Simulation summary

[DFT-PBEsol] Ta2NbP3 in P-62c: elastic stiffness coefficient c33 = 284.6 GPa, elastic stiffness coefficient c44 = 84.09 GPa
[DFT-PBE] MgSiO₃ ilmenite: elastic stiffness coefficient c33 = 334.5 GPa, elastic stiffness coefficient c44 = 91.51 GPa, Poisson's ratio (Hill) = 0.243, polycrystalline longitudinal sound velocity = 9.675 km s⁻¹, polycrystalline transverse sound velocity = 5.640 km s⁻¹, Debye temperature derived from elastic moduli = 893.4 K; vs observed: C33 382 GPa (ilmenite structure, 298 K), C44 106 GPa (ilmenite structure, 298 K), Poisson's ratio 0.24 (akimotoite), longitudinal speed of sound 10.11 km/s (ilmenite, 298 K, isotropic aggregate (VRH)), transverse speed of sound 5.89 km/s (akimotoite), Debye temperature 943 K (ilmenite, from elastic constants, from room-temperature mean sound velocity)
[DFT (r2SCAN)] CuAu-I ordered InGaAs2 in P-4m2: elastic stiffness coefficient c33 = 99.04 GPa, elastic stiffness coefficient c44 = 46.40 GPa, Poisson's ratio (Hill) = 0.262, empirically estimated Vickers hardness = 5.461 GPa, polycrystalline longitudinal sound velocity = 4.542 km s⁻¹, polycrystalline transverse sound velocity = 2.579 km s⁻¹
[r2SCAN+rVV10] tetragonal Mg₂ZrTiO₆ in P4/mmm: elastic stiffness coefficient c33 = 357.1 GPa, elastic stiffness coefficient c44 = 58.33 GPa
[DFT-PBEsol] trigonal Ga₂AlN₃ in P3m1: elastic stiffness coefficient c33 = 406.7 GPa, elastic stiffness coefficient c44 = 94.61 GPa
[DFT-PBE] tetragonal HfGeO₄ in I4̄m2, using the HfTiO₄ cell parameters: elastic stiffness coefficient c33 = 229.2 GPa, elastic stiffness coefficient c44 = 50.56 GPa, Poisson's ratio (Hill) = 0.326, polycrystalline longitudinal sound velocity = 5.841 km s⁻¹, polycrystalline transverse sound velocity = 2.969 km s⁻¹, Debye temperature derived from elastic moduli = 422.0 K
[DFT-PBE] trigonal GaAl₂As₃ in P3m1, using the GaAl₂P₃ cell parameters: elastic stiffness coefficient c33 = 182.3 GPa, elastic stiffness coefficient c44 = 35.44 GPa
[DFT-PBEsol] trigonal Mg₂HgSTe₂ in P3m1: elastic stiffness coefficient c33 = 68.28 GPa, elastic stiffness coefficient c44 = 10.25 GPa, Poisson's ratio (Hill) = 0.357, polycrystalline longitudinal sound velocity = 3.466 km s⁻¹, polycrystalline transverse sound velocity = 1.636 km s⁻¹, Debye temperature derived from elastic moduli = 176.3 K